{"compound": "(101)-oriented TiO2/SiO2 superlattice in the rutile structure", "system": "alternating 1 and 1 cation layers, zero stress, space group P21, axes of the ideal rutile cell", "method": "DFT-LDA", "remark": "not checked against measurements; undoped rutile TiO2 comes out much too soft", "mean polar off-centring of titanium along the a axis [angstrom]": 0.000, "mean Ti polar displacement along the b axis [angstrom]": 0.111, "average c-axis polar displacement of titanium atoms [angstrom]": 0.000}
{"compound": "neutral Na atom interacting with a neutral Te atom in vacuum", "system": "zero of energy at infinitely separated atoms, lowest electronic state obtained", "method": "scalar-relativistic CCSD(T)", "remark": "not checked against measurements", "interatomic potential at 0.7 Å [eV]": 397.5, "interatomic potential at 0.8 Å [eV]": 251.8, "interatomic potential at 0.9 Å [eV]": 156.8, "interatomic potential at 1 Å [eV]": 98.35, "interatomic potential at 1.1 Å [eV]": 63.05, "interatomic potential at 1.2 Å [eV]": 41.51}
{"compound": "CrB-type VB", "method": "HSE06 hybrid DFT", "remark": "not checked against measurements", "ballistic-limit conductance per cross-sectional area, current crossing the (111) plane [×10¹⁵ S/m²]": 0.507, "average Sharvin conductance per unit area over all plane orientations [×10¹⁵ S/m²]": 0.517}
{"compound": "aqueous cleavage of the Si-N bond of Si(OH)3-NHSiH3 (a cluster model of silicon nitride) by acetic acid", "system": "3 extra explicit H2O, [etchant] = 1 M, associative pathway", "method": "LC-ωPBE-D3(BJ)/SMD//B3LYP-D4", "remark": "this method missed its lab check", "Gibbs free energy of the reactant complex relative to the separated reactants at 25 °C [kJ/mol]": 19.4, "ΔG‡(TS1) vs. separated reactants (Si–O formation, 25 °C) [kJ/mol]": 51.5, "ΔGIM relative to the sum of the isolated reactants (adduct intermediate, T = 25 °C) [kJ/mol]": 19.4, "G_rel(TS2) at 25 °C (Si–N bond rupture, isolated reactants = 0) [kJ/mol]": 40.0, "ΔG(separated reactants → product complex) at 25 °C [kJ/mol]": 6.0}
{"compound": "the gas-phase reaction AlH2(NMe2) → AlH2 + NMe2", "method": "a collision-limit estimate on PBE0-D3(BJ)", "remark": "not checked against measurements", "upper bound on log10(k∞/s⁻¹) at 200 °C": -22.5, "upper bound on log10(k∞/s⁻¹) at 300 °C": -15.3, "upper bound on log10(k∞/s⁻¹) at 400 °C": -10.2}
{"compound": "bare (110) face of molybdenum", "system": "Mo(CO)6 adsorbed on a full inhibitor layer of butanoic acid (bound by nPrCOOH → C4H7O* + O* + ½ H2; 3.9 per nm²), 1.54 nm² supercell", "method": "optB88-vdW//r2SCAN+rVV10", "remark": "not checked against measurements", "molecular adsorption energy, E(surface + molecule) − E(surface) − E(molecule) [eV]": -0.62}
{"compound": "amorphous In-Ga-Zn-O (In:Ga:Zn = 1:1:2)", "system": "Zn atom (bonded to 4 O; 3.57 Å from the defect) at interstitial H (charge -1; as a hydroxyl; nearest metals Zn at 2.4 Å, Zn at 2.5 Å, In at 2.7 Å, Zn at 2.8 Å and Zn at 3.3 Å)", "method": "r2SCAN meta-GGA", "remark": "not checked against measurements; a learned potential made the glass; metals trap two of the electrons, and in HSE06 such forms are almost never as stable as charge +1; includes a lasting rearrangement of the glass; without the cell's charged background, about 0.2 eV higher per unit of positive charge; with the core hole its sign may differ", "initial-state Zn 1s core-level shift (CLS) from the mean Zn binding energy in the defect-free film [eV]": -0.25, "initial-state Zn 1s core-level shift (CLS) from the same atom's binding energy in the pristine structure [eV]": 0.30}
{"compound": "gaseous Pt(PF3)4⁺", "system": "doublet, cation of: tetrakis(trifluorophosphine)platinum", "method": "ωB97X-D3(BJ)", "Pt Hirshfeld charge [e]": 0.09, "Hirshfeld charge on each trifluorophosphine ligand [e]": 0.23, "unpaired spin population on platinum from Hirshfeld analysis": 0.43, "Hirshfeld spin population on each trifluorophosphine ligand": 0.14}